DFT results

trigonal Al₂As₃Ga (#156), (112̄0) surface plane, 6.0 Å film | r²SCAN | surface formation energy: 0.86 J m⁻²
monoclinic Ag₂Al₃ (#12), (001) surface plane, 10.0 Å film | r²SCAN (remark: doubtful: it includes the strain energy of another functional's geometry) | surface formation energy: 0.98 J m⁻²